Computed values

H-decorated V_O near the interface between amorphous SiO2 and monolayer MoS2, 1.8 Å into the amorphous SiO2 from interface 1 by r²SCAN+rVV10 (remark: one site in one model; one charge is only metastable; the passivant doesn't stay bonded at the defect; includes a wider rearrangement of the stack; an unsure charge correction; the same calculation in HSE06 missed its lab check) => E(+3/+1) − E_v, 1L-MoS2 -0.87 eV
hydroxylated wurtzite ZnO(0001), with 5.6 bridging OH per nm², Cl atom (bonded to Zn of the surface) of reacted AlCl3 (split into AlCl2 (on O and Zn) and Cl (on Zn)), coverage 0.92 per nm² by PBEsol ΔSCF on r²SCAN+rVV10 geometries (remark: its lab check passed, but had no case like this; the slab has an unscreened polarization field; the slab's own field lowers the top's lines by roughly 0.2 eV against the substrate's; other products may be lower) => Cl 2p3/2 BE (vs. E_vac of the adsorbate-free surface, one-point calibration to experiment) 201.60 eV
low-density amorphous InGaZnO4 (4.75 g/cm³), O atom (neighbours Zn at 1.89 Å (which has 4 O), In at 2.06 Å (5 O), In at 2.10 Å (5 O)), defect-free, quenched sample 5, 1 eV broadening, energy scale calibrated to ZnO's measured peak by r²SCAN with half a core hole (remark: not checked against measurements; a learned potential made the glass) => O K-edge absorption cross section at the 1st of 3 peaks 0.92 Mb, O K-edge absorption cross section at the 2nd of 3 peaks 0.94 Mb, absolute height of the 3rd of 3 oxygen K-edge absorption peaks 0.94 Mb
MoF6 on the bare tantalum (110) surface, coverage 0.81 per nm², intact by r²SCAN+rVV10 (remark: partly dissociated, with a bond stretched by over 18%; at best metastable, as a reacted form is lower in r2SCAN+rVV10) => shortest bond from adsorbate F to surface Ta 2.06 Å, largest Δd(Mo-F) on adsorption 0.384 Å
reaction SiH3CH3* → CH3* + SiH3* on Ni-terminated δ-Ni2Si(100) (axes b < a < c) precovered with 7.6 CH3 per nm², 1.05 nm² cell by harmonic transition-state theory on RPBE//rev-vdW-DF2 (remark: the layer rearranges into a higher form than its reference, and a lower one may exist; the search may have missed a lower arrangement of the layer; only an estimate, as no saddle converged; the reactant is unbound in this method, so this means little) => log10(k_f/s⁻¹) at 200 °C -26.8, log10(k_f/s⁻¹) at 300 °C -20.4, log10(k_f/s⁻¹) at 400 °C -15.9
c-diindium trioxide, palladium atom occupying an indium lattice site (Pd_In), charge 0, spin 1/2, on the In site with 6 O at a mean 2.18 Å, about Ci symmetry, nucleus: In with 6 O at 2.13 to 2.23 Å, 3.32 Å from the atom with the most spin, mean of 2 alike by DD-PBE0 on HSE06 geometries (remark: rough, as it's sensitive to the k-mesh; the isotropic part lacks core polarization) => isotropic hyperfine coupling constant a_iso for ¹¹⁵In -10.1 MHz, axial component of the ¹¹⁵In hyperfine tensor, (A∥ − a_iso)/2 0.22 MHz
rutile TiO2 with 1 Sr for Ti and 1 O vacancy in 12 formula units, lowest arrangement found, stress-free, space group P1 by r²SCAN+rVV10 (remark: not checked against measurements; the rutile cell is probably only metastable; the rutile cell is partly reconstructed; the rutile cell can't hold a distortion that may lower it) => average Ti bond length 1.921 Å, minimum Ti bond distance d_min 1.729 Å, Ti-site ECoN 5.2, largest deviation of Ti from its ideal lattice site 1.85 Å, average Sr bond length 2.605 Å, minimum Sr bond distance d_min 2.399 Å
hydroxylated m-HfO2(-111) (2.3 terminal OH and 2.3 μ-OH per nm²), band of the Mo-O stretch of O bonded to three Hf and Mo (mixed with the Mo-O stretch of OH bonded to Hf and Mo; Hf-O stretch of O bonded to three Hf and Mo; one mode per cell) at the reacting site after the step O-MoF5* + H2O → O-MoF4(OH)* + HF (earlier: MoF6 binds at O-H and loses F as HF), 1.3 nm² cell by r²SCAN+rVV10 (remark: other bonds also changed, which the equation doesn't show; the product may have lower forms) => average length of the bonds undergoing the stretching vibration 2.031 Å, longitudinal interatomic force constant (Cartesian IFC) of the bond 6.2 eV/Å², contribution of the assigned motion to the band 35 %
2H-MoTe2:S (P63/mmc, [S] = 2.6×10²⁰ cm⁻³, 1% of Te sites), bulk layered crystal, periodic array of neutral dopants, at the undoped r2SCAN+rVV10 lattice, no spin-orbit coupling by LAK on r²SCAN+rVV10 geometries (remark: the same calculation in HSE06 missed its lab check) => calculated bandgap shift upon doping, measured between the host-like band edges -0.003 eV
amorphous Ga-Zn oxide (Ga:Zn = 1:1), Ga atom (bonded to 5 O at 1.88 to 1.97 Å), defect-free, quenched sample 8 by r²SCAN with semicore states (remark: such values missed their lab check; a learned potential made the glass) => C_Q (e²qQ/h) of ⁷¹Ga 15.5 MHz
non-crystalline In-Zn oxide of metal composition In:Zn = 1:2, Zn atom (bonded to 4 O; 3.45 Å from the defect) at an O vacancy (charge 0; the missing O was bonded to 1 In and 3 Zn; nearest metals Zn at 1.6 Å, In at 1.6 Å, Zn at 2.2 Å, Zn at 2.8 Å and In at 3.3 Å) by LAK on r²SCAN geometries (remark: such values missed their lab check; a learned potential made the glass; it may ionize in a larger cell; the sign means little, as η is near 1) => ⁶⁷Zn quadrupole coupling C_Q (eQV_zz/h) -10.1 MHz
tungsten(IV) selenide, knocked-on tungsten atom, 2H polytype, bonded to 6 Se, 150-atom cell at 0 K, at r2SCAN+rVV10's lattice, kicked about 3° off the line of one of its bonds, towards that neighbour, 3° from pointing at a bonded neighbour, 131° from the c axis, on a line that passes 0.1 Å from the Se atom 2.5 Å ahead, one trajectory after a recoil of 17.2 eV by r2SCAN (remark: not checked against measurements) => total formation energy of the relaxed residual defects 6.74 eV
silicon nitride wet-etch step in which aqueous F⁻ with NH4⁺ breaks the Si-N bond of the model cluster Si(NHSiH3)2(NH2)-NHSiH3, 3 further explicit waters, etchant at 1 mol/L, its parts already together, associative path by ωB97M-V/SMD//B3LYP-D4 (remark: this method missed its lab check) => free energy of the pre-reaction complex with respect to the isolated reactants at 25 °C 28.6 kJ mol⁻¹, free energy of the Si–F bond-forming transition state TS1 relative to the isolated reactants at 25 °C 47.2 kJ mol⁻¹, free-energy difference at 25 °C (first intermediate, an adduct, minus separated reactants) -12.1 kJ mol⁻¹, Gibbs free energy change from the separated reactants to the second intermediate, an adduct, at 25 °C 35.2 kJ mol⁻¹, ΔG(TS3, H transfer) vs. separated reactants at 25 °C 45.5 kJ mol⁻¹, ΔG(separated reactants → adduct IM3) at 25 °C 19.0 kJ mol⁻¹
W diffusion along the coincidence interface of Rh(111) with Ta-terminated WC-type TaN(0001), matched at 16:13 surface cells, rotated by 13.9°, TaN strained by 1.5% and 1.5% by r2SCAN (remark: this method missed its lab check; an idealized interface; metastable, as the host can rebuild around the defect) => activation energy for diffusion along [-101] (including any defect formation energy) 3.70 eV, activation energy for diffusion along [1-21] (including any defect formation energy) 3.70 eV, activation energy in the easiest direction minus the bulk value -0.47 eV, ΔQ + E_seg for the direction of lowest activation energy, with ΔQ = Q_gb − Q_bulk -0.25 eV
anatase TiO2 with 1 Al for Ti and 1 V for Ti in 16 formula units, lowest arrangement found, stress-free, space group Pm, the ideal anatase cell's axes a ≤ b by PBEsol on r²SCAN+rVV10 geometries (remark: this method missed its lab check) => ε_∞ along a 6.77, ε_∞ along b 6.69, high-frequency dielectric constant along c 6.29
P21/c Hf0.5Zr0.5O2 with 12.5% of the cations replaced by Al and 6.25% by Mo, stress-free, one quasi-random Hf13Zr13Al4Mo2O64 cell by PBEsol => mean static dielectric constant at fixed strain 23.0, minimum principal value of the static relative permittivity tensor at fixed strain 16.4, ε_2^S (static, ε_1^S ≤ ε_2^S ≤ ε_3^S, principal values) 21.4, ε_max^S (static, largest principal value) 31.3
polar orthorhombic (Pca21) HfO2 with La on 6.25% of the cation sites and Ta on 6.25% of the cation sites, (001) film at +2% biaxial strain, one quasi-random Hf28La2Ta2O64 cell, uniform polarization reversal through the tetragonal structure by r2SCAN (remark: not checked against measurements; the tetragonal structure is no minimum here, so the path may pass by others) => energy offset of the reversed-polarization state from the starting state, without dopant migration -6.6 meV per formula unit, spontaneous polarisation along c, taken as half the switched charge 39.0 μC/cm²
nickel disilicide [Fm-3m, #225], N at a vacancy trap on the Ni sublattice, N next to 3 Si, including the vacancy's formation, N taken from N2 gas, removed Ni referred to the pure element by PBEsol on rescaled r²SCAN geometries (remark: not checked against measurements) => solution energy without ZPE correction 2.61 eV, solution energy with zero-point vibrational energy (ZPVE) evaluated at the r2SCAN level 2.65 eV
initially clean ZrN(100) after adsorption of 14.3 S atoms per nm², 0.84 nm² cell by RPBE//r²SCAN+rVV10 (remark: a rebuilt layer, which a real surface needn't reach; its electronic state is in doubt; the slab may be too thin) => work function (WF) 4.75 eV, work-function difference, modified minus unmodified surface 2.62 eV
P21/c HfO2 with 6.25% of the cations replaced by Y and 3.12% by Mo, stress-free, one quasi-random Hf29Y2MoO64 cell by r²SCAN+rVV10 (remark: not checked against measurements) => bulk modulus K (VRH) 177 GPa, G_H 98 GPa
gas-phase ion-pair formation e⁻ + MgCl(NEtMe) → Mg(NEtMe)⁺ (rearranged) + Cl⁻ + e⁻ by CCSD(T)//ωB97X-D3(BJ) (remark: not checked against measurements) => E_th (thermochemical, 0 K) 7.96 eV
elemental silicon [Fd-3m, #227], undissociated screw dislocation with interstitial Si at its core,, Burgers vector 1/2⟨110⟩, line along ⟨110⟩, core structure: glide set, reconstructed with a double period, one defect per 15.4 Å of line by HSE06 on r²SCAN geometries (remark: the same calculation in r2SCAN missed its lab check; may include the metastable core's own relaxation; the clean core has a lower form) => E_b to the dislocation (E_b > 0 attractive), E_F at midgap, q_core = 0, q_bulk = +2 2.48 eV, segregation energy to the dislocation for charge state 0, sign chosen so that positive means attraction 2.78 eV, segregation energy to the dislocation for charge state -1, sign chosen so that positive means attraction 2.94 eV
AlN [P63mc], cleavage through a sheet of Sn on Al sites in the (10-10) plane, wurtzite structure, 1.62 Sn per nm² or 1 per 4 primitive cells of the plane, neutral cell, cut between atomic planes 1.79 Å apart, with Al and N outermost on both sides by PBEsol on rescaled r²SCAN geometries (remark: not checked against measurements) => change in rigid work of separation per Sn atom relative to the pure crystal -2.66 eV, critical stress σ_c for rigid cleavage, estimated at the r²SCAN peak-stress opening 37.4 GPa, peak traction change Δσ_max/σ_max,0 relative to the pure crystal (estimated at the r²SCAN peak opening) -11.2 %
interstitial O near the interface of SiO2 on the polar faces of 4H-SiC (model 3), 4.6 Å into the 4H-SiC from interface 1, the Si face, (0001), of 4H-SiC against SiO2, bonded to 1 C + 1 Si at charge 0, bonded to 3 Si at charge -2 by HSE06 (remark: one site in one model; one charge is only metastable; this method missed its lab check) => (0/-1) charge transition level above the VBM of 4H-SiC 3.46 eV, E_CBM − ε(0/-1) in 4H-SiC -0.32 eV, ε(0/-1) − E_VBM, a-SiO2 5.92 eV, trap level (0/-1) below E_C of a-SiO2 1.55 eV